First-principles data

| formula | space group | experimental value | functional | result |
|---|---|---|---|---|
| CaTa2O6 | P-31m | CaTa2O6 (phase not stated): band gap 4.0 eV | r2SCAN meta-GGA | calculated band gap 4.74 eV |
| CdZn3(CN2)4 | C2 | - | r²SCAN+rVV10 | maximum acousto-optic figure of merit M2 for longitudinal waves 7.82 10⁻¹⁵ s³/kg; highest value of the Brillouin figure n⁷p²/(ρv) 242.4 10⁻⁹ m² s/kg; pressure dependence of the mean index of refraction d⟨n⟩/dP 12.68 10⁻³ per GPa; max. stress optical coefficient (SOC) 23.2 per TPa |